First-principles data

transition-state theory on RPBE//r²SCAN+rVV10 predicts that the reaction Cl* + H* → HCl(g) (recombinative desorption) at the two atoms of one dimer (Ge-Cl and Si-H) on otherwise clean Ge(001)-2×1 (2.56 nm² cell) (remark: r2SCAN+rVV10 missed its lab check on barriers; the products lie above the transition state; the saddle may be that of another motion) has a log10 of the rate constant in s⁻¹ at 300 °C of -1.6, a log10 of the rate constant in s⁻¹ at 400 °C of 0.8 and a log10 of the rate constant in s⁻¹ at 500 °C of 2.6.
DD-RSH-CAM predicts that interstitial K in monoclinic As2Se3 (P21/c) (remark: this charge state isn't settled) has a nearest-neighbour distance dNN of K (neighbour: Se), charge +1 of 2.94 Å and a nearest-neighbour distance dNN of K (neighbour: Se), charge -1 of 2.87 Å.
HSE gives V_O defect in the interface region of a-HfO2 on a-InGaZn4O7 (1.8 Å into the amorphous InGaZn4O7 from interface 1, at a site bonded to 1 Ga + 1 In + 2 Zn, Fermi level at the VBM of amorphous InGaZn4O7, against O2 molecules) (remark: one site in one model; a lower structure may be missing; not checked against measurements) an E^f (q = +2) of -2.78 eV.
ωB97X-D3(BJ) predicts that gaseous Fe(NO)⁻ (triplet, anion of: nitrosyliron) has a zero-point energy EZP of 0.145 eV.
LDA predicts that a 5-layer stack of WSe2 in AbA CaC AbA BaB AbA stacking (sites lettered from the bottom, anions in capitals) (remark: not checked against measurements) has a VBM relative to the vacuum level above of -5.081 eV and a conduction band minimum relative to the top vacuum level of -4.124 eV.
HSE06 on r²SCAN geometries gives an O atom (bonded to 4 Ga at 1.89 to 2.10 Å) in amorphous gallium-zinc oxide (5:1 Ga:Zn) (defect-free, quenched sample 2) (remark: such values missed their lab check; a learned potential made the glass) an oxygen-17 quadrupolar coupling C_Q of 3.23 MHz.
optB88-vdW//r²SCAN+rVV10 gives MoO2Cl2 adsorbed on a full inhibitor layer of HCOOH (bound by HCOOH + OH* → CHO2* + H2O; 4.5 per nm²), less one molecule per cell, on amorphous Al2O3 with 7.2 OH per nm² (1.11 nm² cell) (remark: not checked against measurements; one patch of a glass that a learned potential made; the slab has a lower form) a molecular adsorption energy (negative if bound) of -0.94 eV.
HSE06 on r²SCAN geometries gives an O atom (bonded to 3 In and 1 Ga; 2.89 Å from the defect) at interstitial H (charge -1; as a hydroxyl; nearest metals Ga at 2.4 Å, In at 2.8 Å, In at 3.0 Å, In at 3.1 Å and In at 3.1 Å) in amorphous oxide with a metal composition of In:Ga:Zn = 10:1:1 (remark: such values missed their lab check; a learned potential made the glass; metals trap two of the electrons, and in HSE06 such forms are almost never as stable as charge +1; includes a lasting rearrangement of the glass) an oxygen-17 quadrupolar coupling C_Q of -2.86 MHz.
ωB97M-V/SMD//B3LYP-D4 gives Ge-H oxidation of Ge(GeH3)3-H (Ge cluster model) by H2O2(aq) (3 further explicit waters, etchant at 1 mol/L, one-step oxidation) (remark: this method missed its lab check) a reactant complex (RC) electronic energy relative to infinitely separated reactants of -25.5 kJ mol⁻¹ and an electronic energy ΔE of the product complex referenced to the free reactants of -392.7 kJ mol⁻¹.
unimolecular rate theory on ωB97M-V//PBE0-D3(BJ) gives gaseous AlH2(hfac) (10 Pa in 100 Pa of N2, hfac: hexafluoroacetylacetonate) (remark: this method missed its lab check on main-group rates) a log10 of an upper bound on the summed rates of all one-step unimolecular decomposition channels in s⁻¹ at 100 °C of -21.3, a log10 of an upper bound on the summed rates of all one-step unimolecular decomposition channels in s⁻¹ at 200 °C of -13.3, a log10 of an upper bound on the summed rates of all one-step unimolecular decomposition channels in s⁻¹ at 300 °C of -8.2, a log10 of an upper bound on the summed rates of all one-step unimolecular decomposition channels in s⁻¹ at 400 °C of -4.5 and a T(k_tot,upper = 0.01 s⁻¹) for one-step unimolecular decomposition of 490 °C.
r²SCAN gives an O atom (bonded to 1 In, 1 Ga and 2 Zn; 2.79 Å from the defect) at an O vacancy holding one H (charge -1; as H on metal; the missing O was bonded to 1 In, 1 Ga and 1 Zn; nearest metals Ga at 1.9 Å, Zn at 1.9 Å, In at 2.2 Å, In at 3.5 Å and Ga at 3.5 Å) in amorphous oxide with a metal composition of In:Ga:Zn = 2:1:2 (remark: such values missed their lab check; a learned potential made the glass; it may ionize in a larger cell; metals trap two of the electrons, and in HSE06 such forms are almost never as stable as charge +1) an oxygen-17 quadrupolar coupling C_Q of 3.54 MHz and a quadrupolar asymmetry of 0.18.
RPBE predicts that Al at the coincidence interface of Rh(111) with O-terminated α-quartz SiO2(0001) (one solute atom per 0.81 nm², matched at 13:4 surface cells, rotated by 13.9°, SiO2 strained by -1.5% and -1.5%) (remark: not checked against measurements; an idealized interface, with no sites tried inside the SiO2; a lower, rearranged form isn't counted) has a solute segregation energy to the lowest-energy site from a substitutional site in bulk Rh (negative if bound) of -1.56 eV.